DFT results

Within r²SCAN, NiO$_3$Rb$_2$ in Cmcm is found to have a B$_0$ of 37 GPa.
Within r²SCAN, InN$_2$TiW in Cmcm is found to have a volume per atom of 13.8 Å3/atom.
HfNiS$_3$ in P2$_1$/m was studied in r2SCAN+rVV10, where its volume per atom equals 18.4 Å3/atom.
Ba$_2$Fe$_2$NiO$_8$Pb$_2$ in I4/mmm was studied in r2SCAN+U+rVV10, where its B$_0$ equals 59 GPa.